Calculated properties

Q: What does r2SCAN+rVV10 give for the neutral Se vacancy (next to 6 Pb) in Pb2CdSe3 in P-3m1 (24-atom supercell, elemental reference states) (remark: doubtful: it includes the strain energy of another functional's geometry)?
A: The defect formation energy is 2.64 eV.

Q: What does DFT-HSE06 give for neutral O in an interstitial position in Ca5Mg in P4/mmm (supercell of 24 atoms, under calcium-rich conditions) (remark: doubtful: it includes the strain energy of another functional's geometry)?
A: The defect formation energy is -5.31 eV.

Q: What does DFT-HSE06 give for a neutral La vacancy (next to 7 Ga and 4 La) in La3Ga3Al in P-1 (28-atom cell, from the pure elements) (remark: doubtful: it includes the strain energy of another functional's geometry)?
A: The defect formation energy is 3.10 eV.

Task: estimate the DFT-HSE06 result for neutral Nb on the Ge site in ZrNbCGe in P-3m1 (32-atom supercell, elemental reference states) (remark: doubtful: it includes the strain energy of another functional's geometry).
Answer: defect formation energy 2.89 eV

Q: What does HSE06+D3(BJ) give for the neutral Se vacancy (site 2 of 2) in Pt3S2Se2Te2 in Cm (36-atom supercell, elemental reference states) (remark: doubtful: it includes the strain energy of another functional's geometry)?
A: The defect formation energy is 2.47 eV.

Q: What does DFT-r2SCAN give for neutral La on the Al site in LaGa3Al in I4mm (25-atom supercell, elemental reference states)?
A: The defect formation energy is 1.84 eV.

Task: estimate the r2SCAN+rVV10 result for the neutral vanadium vacancy in MgVRu2 in P4/mmm (32-atom supercell, elemental reference states).
Answer: defect formation energy 4.65 eV

Q: What does DFT-PBEsol give for a neutral Pd vacancy in BaPd2Ga in Pmmn (32-atom cell, from the pure elements)?
A: The defect formation energy is 1.25 eV.